compound  space group  case  theory  remark  result
one Au adatom on free-standing monolayer 1H-MoS2 with a 21.8° pentagon-heptagon tilt boundary containing S-S bonds  -  -  r²SCAN+rVV10  this method missed its lab check  binding energy at the global-minimum site with respect to the free atom, positive if bound 1.91 eV; relative energy of the permeation transition state (reference: isolated atom) -0.74 eV; energy change on moving one Au atom from the bulk to its most stable site 1.90 eV; transition-state energy of through-layer migration, bulk gold as reference 3.07 eV; ΔE_min (ref. adatom on pristine sheet) -0.87 eV; transition-state energy for passing through the sheet, relative to an adatom on the pristine sheet 0.30 eV
Ge2PbSr2  No. 65  DFT-r2SCAN optimised structure, a0 < c0 < b0  r²SCAN + spin-orbit coupling  -  Sharvin conductance per unit area through the (111) plane 0.314 ×10¹⁵ S/m²
the reaction HCN* → CN* + H* on Hf/N-terminated HfN(100)  -  -  rev-vdW-DF2  -  C-H bond length in the transition state (breaking bond) 1.39 Å; magnitude of the TS imaginary frequency with the slab atoms held fixed 553 cm⁻¹; net Bader charge on the adsorbate in the activated complex -1.16 e; zero-point vibrational energy correction to the forward reaction barrier -0.16 eV
ruthenium aluminide (RuAl)  No. 221  S bound to the Ru vacancy, 7 Ru and 4 Al neighbouring S, after migration of one Al from its own sublattice to that of Ru  r2SCAN  -  S Bader charge -0.62 e; sulfur atomic volume V from Bader partitioning 12.9 Å^3
O vacancy near the interface of Hf0.5Zr0.5O2/SiO2 on Si(001)  -  0.1 Å into the amorphous SiO2 from interface 3, the second interface of SiO2 with Hf0.5Zr0.5O2, at a site bonded to 2 Hf + 1 Zr  HISS  one site in one model; the same calculation in HSE06 missed its lab check  (+1/0) charge transition level above the Si VBM 0.54 eV
beta-gallium oxide  -  Cr_Ga, charge +1, spin 1, on the Ga site with 6 O at a mean 2.00 Å, about Cs symmetry, nucleus: Cr with 6 O at 1.85 to 2.02 Å, part of the defect and with the most spin  r²SCAN on HSE06 geometries  transition-metal guests' couplings missed their lab check; the orbital term is left out, and may be large; in a test radical the isotropic part was over 25% off the all-electron value  axial part (A∥ − A_iso)/2 of the ⁵³Cr hyperfine tensor -8.19 MHz
Al4Ca  I4/mmm  interstitial Al, in an open site, not as a dumbbell, lowest such form found  PBEsol + dilute-defect thermodynamics with r²SCAN vibrations  not checked against measurements  log₁₀ of the thermal-equilibrium defect concentration per lattice site at 400 °C at exact stoichiometry -11.3; log10 ceq (per lattice site) at 400 °C, Al-rich by 0.2 at.% -10.8; log10 ceq (per lattice site) at 400 °C, Ca-rich by 0.2 at.% -13.4
rs-AlN with 16.7 cation% Mg and 16.7 cation% Hf  -  stress-free, Al32Mg8Hf8N48 SQS supercell, one configuration  PBEsol  the same calculation in r2SCAN+rVV10 missed its lab check  energy relative to the wurtzite phase 45.9 meV per formula unit
the gas-phase dissociation TaF5(C2H4) → TaF5 + C2H4  -  -  ωB97M-V//ωB97X-D3(BJ)  not checked against measurements  BDE(0 K) 0.46 eV
free pair of neutral lanthanum and mercury atoms  -  screened-to-unscreened ratio of the internuclear potential, for the lowest state found  scalar-relativistic r²SCAN  not checked against measurements; r2SCAN's free La atom has a configuration that isn't the lowest in CCSD(T)  φ(r = 2 Å) 0.000206; φ(r = 2.2 Å) 9.94e-05; φ(r = 2.4 Å) 3.9e-05; φ(r = 2.6 Å) 5.66e-06; φ(r = 2.8 Å) -1.14e-05; φ(r = 3 Å) -1.87e-05
In-Ga-Zn oxide (amorphous, 1:3:6 metal atomic ratio)  -  Ga atom (bonded to 5 O; 3.04 Å from the defect) at interstitial H (charge -1; as a hydroxyl; nearest metals Zn at 2.5 Å, Zn at 2.5 Å, Zn at 2.6 Å, Zn at 2.8 Å and Zn at 3.0 Å)  r2SCAN  such values missed their lab check; a learned potential made the glass; it may ionize in a larger cell; metals trap two of the electrons, and in HSE06 such forms are almost never as stable as charge +1; the sign means little, as η is near 1  NQCC C_Q for Ga-71 -11.2 MHz; η (EFG) 0.95
polar orthorhombic (Pca21) ZrO2 with Ca on 3.12% of the cation sites and compensating vacancies on 1.56% of the O sites  -  (111) film at +1% biaxial strain, one quasi-random Zr31CaO63 cell, uniform polarization reversal through the tetragonal structure  HSE06 on r²SCAN+rVV10 geometries  -  theoretical Eg (at the transition state) 5.38 eV
(312) twin boundary in β-tin  -  -  PBEsol  not checked against measurements; may depend on the cell's size  work of separation of the interface 1.00 J/m2
amorphous In-Ga-Zn oxide (In:Ga:Zn = 1:3:2)  -  O atom (neighbours Ga at 1.82 Å (which has 4 O), Ga at 1.87 Å (5 O), Zn at 2.01 Å (5 O); 3.31 Å from the defect) at an O vacancy (charge +2; the missing O was bonded to 1 In, 1 Ga and 1 Zn; nearest metals In at 2.4 Å, Zn at 2.4 Å, Ga at 3.2 Å, Ga at 3.3 Å and In at 3.4 Å), 1 eV broadening, energy scale calibrated to ZnO's measured peak  r²SCAN with a full core hole  such values missed their lab check; a learned potential made the glass; includes a lasting rearrangement of the glass  photon energy at which the O K-edge absorption cross section first reaches 0.25 Mb 532.26 eV; intensity-weighted mean energy of the O K-edge absorption (528–548 eV) 538.88 eV; O K-edge XAS peak position (1st of 3 peaks) 534.1 eV; O K-edge photoabsorption peak location (no. 2 of 3) 537.1 eV; hν at O K-edge XAS peak 3 of 3 540.2 eV
amorphous In-Zn oxide (In:Zn = 1:5)  -  Zn atom (bonded to 4 O; to 5 O without the defect; 2.28 Å from the defect) at an O vacancy (charge 0; the missing O was bonded to 3 In and 2 Zn; nearest metals In at 1.5 Å, Zn at 2.2 Å, Zn at 2.3 Å, In at 2.6 Å and In at 2.6 Å)  r2SCAN  not checked against measurements; a learned potential made the glass; with the core hole its sign may differ  initial-state contribution to the Zn 1s binding energy shift from the average over Zn atoms in the defect-free film 0.04 eV; initial-state Zn 1s core-level binding energy shift relative to the same atom in the defect-free structure 0.54 eV
first transition state in the aqueous cleavage of the Si-N bond of Si(OSiH3)(NH2)2-NHSiH3 (a cluster model of silicon oxynitride) by OH⁻  -  3 further explicit waters, etchant at 1 mol/L, associative path; at this point: Si-O forms  ωB97M-V/SMD//B3LYP-D4  -  Wiberg bond order (WBO) of the silicon–nitrogen bond to the leaving group 0.75; IAO atomic charge at the Si centre 1.78 e; IAO-derived partial atomic charge on the N being displaced -1.19 e; Wiberg bond index of the forming Si–O bond 0.11
Ge(100)-2×1 covered by OH and H (one each per dimer), same-side OH arrangement along the dimer row  -  reaction O-H* + Ti(OiPr)4 → O-Ti(OiPr)3* + iPrOH (first ligand exchange), A = 1.28 nm² per surface cell  r²SCAN+rVV10  crowded by its periodic images  zero-point energy correction to the activation energy from the adsorbed state -0.11 eV; ΔZPE of the transition state relative to the separated reactants -0.06 eV
loss of one H atom from adsorbed CH2NH2 to the Co/Si-terminated CoSi2(110) surface, leaving CHNH2* and H*  -  -  r²SCAN+rVV10//rev-vdW-DF2  not checked against measurements  reaction energy with each species adsorbed separately 0.22 eV
oxygen vacancy near the interface of silicon (001) with HfO2  -  defect 1.1 Å deep in amorphous HfO2 from its interface (no. 1) with the top surface of (001)-oriented Si, at a site with bonds to 2 Hf and 1 Si  TASK  one site in one model; shallow levels aren't counted  charge state of lowest formation energy over the whole Si band gap 0.00 e
amorphous InGaZnO4  -  In atom (bonded to 4 O; 3.01 Å from the defect) at an O vacancy (charge +2; the missing O was bonded to 2 In and 1 Zn; nearest metals In at 2.2 Å, Ga at 2.4 Å, Zn at 2.7 Å, Ga at 3.0 Å and In at 3.0 Å)  r2SCAN  such values missed their lab check, which had only other elements; a learned potential made the glass  C_Q (e²qQ/h) of ¹¹⁵In 421 MHz; η (EFG) 0.07
gas-phase reaction HfCl3(NMe2) → HfCl3 + NMe2  -  -  PBE0-D3(BJ)  -  r(Hf-N), leaving ligand, reactant geometry 1.970 Å; total Mayer-Wiberg bond order to the leaving ligand 1.11; relaxed bond force constant k_relaxed for the bond that dissociates 378 N/m; Bader fragment charge of the leaving ligand before dissociation -0.48 e; vertical bond dissociation energy, electronic energy only 425 kJ/mol
amorphous Al2O3 with 7.2 OH per nm²  -  reaction [CHO2]* + MoCl5 → Cl* + [CHO2]MoCl4* at a full inhibitor layer of HCOOH (bound by HCOOH + OH* → CHO2* + H2O; 4.5 per nm²), 1.11 nm² cell  rev-vdW-DF2//r²SCAN+rVV10  not checked against measurements; in the adsorbed product the ligand only bridges to the surface; one patch of a glass that a learned potential made; the slab has a lower form  E(adsorbed products) − E(separated reactants) -0.33 eV
gas-phase dissociation C6H5Br → C6H4Br (SMILES Brc1[c]cccc1) + H  -  parent molecule: bromobenzene  CCSD(T)//ωB97X-D3(BJ)  not checked against measurements  BDE(0 K) 4.86 eV
cobalt (0001) surface with adsorbed CH2CHCH2  -  in-plane cell area 0.85 nm²  optB88-vdW//rev-vdW-DF2  not checked against measurements  E_f per adsorbate at 1.2 nm⁻² (average, referenced to CH4(g) and H2(g)) 2.03 eV; E_f per adsorbate at 2.4 nm⁻² (average, referenced to CH4(g) and H2(g)) 2.12 eV; E_f per adsorbate at 3.5 nm⁻² (average, referenced to CH4(g) and H2(g)) 2.17 eV; E_f per adsorbate at 4.7 nm⁻² (average, referenced to CH4(g) and H2(g)) 2.57 eV; E_f per adsorbate at 5.9 nm⁻² (average, referenced to CH4(g) and H2(g)) 2.91 eV
gaseous Zr(vinyl)4  -  name: tetravinylzirconium  ωB97X-D3(BJ)  -  center–ligand internuclear distance R(Zr–C) 2.193 Å; C-Zr-C bond angle (min.) 107 degrees; widest angle at zirconium between two Zr–C bonds 111 degrees
the gas-phase dissociation MnOCl2 → MnCl2 + O  -  -  ωB97M-V//ωB97X-D3(BJ)  not checked against measurements  BDE(0 K) 2.14 eV
adsorbate-free Ru(0001)  -  O atom (in CO; bonded to C) of reacted RuCpEt(CO)2 (split into C8H10ORu (on Ru) and CO (on Ru)), adsorbed at an areal density of 0.99/nm²  PBEsol ΔSCF on r²SCAN+rVV10 geometries  not checked against measurements; other products may be lower  core-level O 1s binding-energy shift (relative to O bonded to C in gaseous RuCpEt(CO)2, after adding the adsorbate-free surface's work function) -3.30 eV
gas-phase reaction MoOCl3 → MoOCl2 + Cl  -  -  ωB97M(2)//PBE0-D3(BJ)  -  reaction enthalpy for bond cleavage at 298 K 325.2 kJ/mol
low-cristobalite SiO2 (101) facet terminated by single silanols at 4.9/nm²  -  C atom (in C6H17HfN2O; bonded to 3 H and N; 3.1 Å above the adsorbate-free surface's top heavy atom) of the adsorbed product of the step O-Hf(NEtMe)3* + H2O → O-Hf(NEtMe)2(OH)* + HNEtMe (earlier: Hf(NEtMe)4 binds at O-H and loses NEtMe as HNEtMe), adsorbed at an areal density of 0.61/nm²  r²SCAN ΔSCF on r²SCAN+rVV10 geometries  not checked against measurements; the product may have lower forms  EB(C 1s) − EB(C 1s of C bonded to 3 H and one N in gaseous TEMAH) 0.33 eV; initial-state component of the C 1s XPS chemical shift relative to carbon bonded to 3 H and N in gaseous tetrakis(ethylmethylamido)hafnium 0.67 eV; screening contribution to the C 1s binding energy shift with respect to C bound to 3 H and N in gaseous TEMAH -0.34 eV
HF-induced splitting of GeHF2-SiH3 (SiGe model cluster) at its Ge–Si bond under aqueous conditions  -  adduct-free direct pathway, 1 M etchant, 3 added explicit waters  PBE0-D3(BJ)/SMD//B3LYP-D4  this method missed its lab check; the change with temperature is unreliable; ωB97M-V's barriers for Ge and SiGe are far above those from measured etch rates  log10 of the per-bond transition state theory rate in s⁻¹ at 80 °C in 1 M etchant -15.3
H interstitial near the Si3N4–Si(001) interface  -  0.3 Å into the Si from interface 2, bonded to 1 N at charge +1, bonded to 1 N at charge -1  HSE06  one site in one model; the H stays a proton, with its electrons on the stack's own atoms  net spin magnetic moment in charge state 0 1 μB; d(H–N), shortest bond of the H atom, q = 0 1.014 Å; IAO charge of the H atom, charge state 0 0.30 e; maximum on-site spin moment from Hirshfeld partitioning, on Si, charge state 0 0.44 μB
gas-phase reaction TiCp(OMe)3 + SiH4 → TiCpH(OMe)2 + SiH3(OMe)  -  -  CCSD(T)//PBE0-D3(BJ)  not checked against measurements  apparent enthalpy barrier of the single step at 298 K, relative to infinitely separated reactants 42.5 kJ/mol